{"formula": "NaIF", "sg": "I4/mmm", "xc": "r2SCAN", "volume [Å³ per atom]": 24.1}